Q: What does r²SCAN give for Sc2Cu3Ga4 in Cmce?
A: The Sc 3d projected DOS at the Fermi level (states/eV per Sc atom) is 1.19, the Cu 3d projected DOS at the Fermi level (states/eV per Cu atom) is 0.13, the Ga 4s projected DOS at the Fermi level (states/eV per Ga atom) is 0.045 and the Ga 4p projected DOS at the Fermi level (states/eV per Ga atom) is 0.38.

Q: What does r2SCAN shifted to the HSE06 gap give for trigonal Np2O2Se in P-3m1?
A: The refractive index n (λ → ∞) is 2.68, the high-frequency dielectric constant ε∞ is 7.18, the RI at 589 nm is 3.48, the double refraction at long wavelengths is 0.074, the optical anisotropy Δn (589 nm) is 0.574 and the threshold energy for direct absorption of 1 per micrometer is 2.01 eV.

Q: What does HSE give for orthorhombic GaSbS3 in Pnma?
A: The calculated lowest direct bandgap is 2.33 eV, the calculated band gap in the presence of spin-orbit coupling is 2.13 eV and the calculated spin-orbit-corrected direct band-gap energy is 2.31 eV.

Q: What does r²SCAN give for tetragonal Ba2MgZn4In3 in P-4m2?
A: The resistivity × MFP, worst axis is 21.4 ×10⁻¹⁶ Ω m².